Computed values

Crystal  Space group  Case  Functional  Remark  ¹²¹Sb NQCC [MHz]  Site spin magnetisation (Voronoi-cell integration) [electrons]
beta-silicon nitride  P63/m, no. 176  Sb-on-N substitution, charge -3, spin 1/2, on the N site with 3 Si at a mean 1.74 Å, about C1 symmetry, nucleus: Sb with 3 Si at 2.39 to 2.69 Å, part of the defect and with the most spin  DD-PBE0 on HSE06 geometries  this charge is never the stable one  363  0.251
corundum (alumina)  -  Sb-on-Al substitution, charge +1, spin 1/2, about C3 symmetry, nucleus: Sb with 6 O at 2.03 to 2.11 Å, part of the defect and with the most spin  DD-PBE0 on HSE06 geometries  this charge is never the stable one  8.21  0.341